Simulation summary

compound	system	method	remark	isotropic ¹⁷O hyperfine coupling a [MHz]	axial ¹⁷O hyperfine coupling b (A∥ = a + 2b) [MHz]
A-type La2O3	O-site vacancy complexed with a Hf substitutional on La (V_O–Hf_La), charge -3, spin 1, on the O site with 4 La at a mean 2.39 Å, about Cs symmetry, nucleus: O with 4 La at 2.35 to 2.48 Å, 5.91 Å from the atom with the most spin	r2SCAN on HSE06 geometries	the ground state is unsure; in a test radical the isotropic part was over 25% off the all-electron value	-3.14	-0.28